First-principles data

We ran DFT-PBEsol on Al4CuAu (#67) (remark: doubtful) and found that its density of states within about 0.4 eV of the Fermi level is 0.335 states/eV per atom.
We ran r2SCAN+rVV10 on In12Te15Se (#160) and found that its density of states within about 0.4 eV of the Fermi level is 0.222 states/eV per atom.